Compound, Symmetry, Case, Method, Result
NbMo, Cmmm, "(1 0 0) facet, 9.7-Å-thick slab", PBE, average nearest-neighbor distance ⟨dNN⟩ 2.706 Å; slab thickness between the outermost nuclei 7.995 Å; shortest interatomic distance 2.641 Å
VSnS3Se, Cm, "isolated sheet, 1-layer", PBE+D3(BJ), average nearest-neighbor distance ⟨dNN⟩ 2.426 Å; thickness t measured between outermost atomic centres 3.079 Å; unit-cell edge length a 3.411 Å; b-axis lattice constant 6.386 Å